Calculated properties

MnV3Zr2 (R-3m) / r2SCAN meta-GGA / atomic volume 15.8 A^3/atom
Li2O (Fm-3m), under uniaxial strain of +4.5% in the [111] direction, other dimensions fixed / HSE06@PBE / theoretical E_g^dir 6.683 eV